First-principles data

WC gives an isolated sheet of Si3H an electron affinity of 3.78 eV. DFT-PBE predicts that ordered Cd0.8Hg0.2S(100) surface (I-4m2, No. 119) (film thickness 6.3 Å) has an electron affinity of 4.34 eV.